Crystal & Space group & System & Theory & Result \\
\hline
Mg3P2 & P-3m1 & (11-20) surface, 6.2 Å film & PBE0@PBE & CBM depth below vacuum 3.40 eV \\
Ni$_5$Cu & Cm & - & MACE-MPA-0 (machine-learned potential) & G$_{VRH}$ 76.94 GPa; Young's modulus E in the Hill approximation 202.1 GPa; ω$_{max}$(Γ) of the simulation cell 276.6 cm⁻¹; ν$_H$ 0.313; longitudinal acoustic velocity (polycrystalline average) 5.626 km/s; transverse sound velocity v$_t$ of the polycrystalline aggregate 2.934 km/s \\